Calculated properties

Formula & Symmetry & System & Theory & Remark & Result \\
\hline
CsNiI3 & P63/mmc & (10-10) surface, 13.7 Å film & hybrid DFT (HSE06) & not the ground state & mean nearest-neighbour distance 3.011 Å; film thickness (nucleus to nucleus) 11.46 Å; shortest interatomic distance 2.740 Å \\
CaNiGe & P4/nmm, tetragonal & (100) face, 12.4 Å film & DFT (r2SCAN) & - & mean nearest-neighbour distance 2.527 Å; film thickness (nucleus to nucleus) 10.71 Å; shortest interatomic distance 2.309 Å \\
Pb3S2Se & C2/c, monoclinic & (010) face, 12.7 Å film & DFT (r2SCAN) & - & mean nearest-neighbour distance 2.780 Å; film thickness (nucleus to nucleus) 10.85 Å; shortest interatomic distance 2.738 Å \\
ScIn2N3 & P3m1, trigonal & (11-20) face, 7.0 Å film & DFT (r2SCAN) & - & mean nearest-neighbour distance 2.074 Å; film thickness (nucleus to nucleus) 5.444 Å; shortest interatomic distance 1.992 Å \\
HoPO4 & - & (110)-oriented film, about 10 Å thick, with Se for the outermost O & DFT (PBEsol) & - & mean nearest-neighbour distance 1.776 Å; thickness between the outermost atoms 10.84 Å; substituent–host NN distance in the slab 2.180 Å \\
ScBiO4 & P2/c & (001) surface, 5.3 Å film & hybrid DFT (HSE06) & - & mean nearest-neighbour distance 2.004 Å; film thickness (nucleus to nucleus) 4.312 Å; shortest interatomic distance 1.975 Å \\
Ni4ZnO5 & Immm, orthorhombic & (001) face, 21.9 Å film & DFT (r2SCAN) & not the ground state & mean nearest-neighbour distance 2.064 Å; film thickness (nucleus to nucleus) 20.65 Å; shortest interatomic distance 1.990 Å \\
pyrite-type MgTe2 & Pa-3, cubic & (110) face, 9.9 Å film & DFT (r2SCAN) & - & mean nearest-neighbour distance 2.810 Å; film thickness (nucleus to nucleus) 9.960 Å; shortest interatomic distance 2.757 Å \\
CdBr2 & R-3m, rhombohedral & two-dimensional structure, 3 layers & HSE06+D3 & - & mean nearest-neighbour distance 2.793 Å; thickness between the outermost atoms 15.98 Å; average spacing between neighboring layers 6.437 Å \\
AgHg2AlSe4 & I-42m, tetragonal & (100) face, 9.0 Å film & hybrid DFT (HSE06) & - & mean nearest-neighbour distance 2.445 Å; film thickness (nucleus to nucleus) 9.343 Å; shortest interatomic distance 2.361 Å \\
InAlSe2 & R3m & (11-20) surface, 5.6 Å film & DFT (PBEsol) & - & mean nearest-neighbour distance 2.515 Å; film thickness (nucleus to nucleus) 4.182 Å; shortest interatomic distance 2.351 Å \\
Ba2InO4 & I4/mmm, tetragonal & (001) face, 19.8 Å film & DFT (r2SCAN) & - & mean nearest-neighbour distance 2.275 Å; film thickness (nucleus to nucleus) 17.52 Å; shortest interatomic distance 2.114 Å \\
TaWCo4 & P6_3mc, hexagonal & (10-10) face, 4.0 Å film & DFT (r2SCAN) & - & mean nearest-neighbour distance 2.365 Å; film thickness (nucleus to nucleus) 2.810 Å; shortest interatomic distance 2.246 Å \\
CuNiO2 & C2/m, monoclinic & (100) face, 7.2 Å film & DFT (r2SCAN) & doubtful & mean nearest-neighbour distance 1.979 Å; film thickness (nucleus to nucleus) 5.299 Å; shortest interatomic distance 1.960 Å \\
Pt2Ni2Cu5Al & C2, monoclinic & (100) face, 6.3 Å film & DFT (r2SCAN) & - & mean nearest-neighbour distance 2.508 Å; film thickness (nucleus to nucleus) 4.333 Å; shortest interatomic distance 2.436 Å \\
Cs2PbCl6 & P-3m1 & (10-10) surface, 6.3 Å film & hybrid DFT (HSE06) & - & mean nearest-neighbour distance 2.758 Å; film thickness (nucleus to nucleus) 3.821 Å; shortest interatomic distance 2.500 Å \\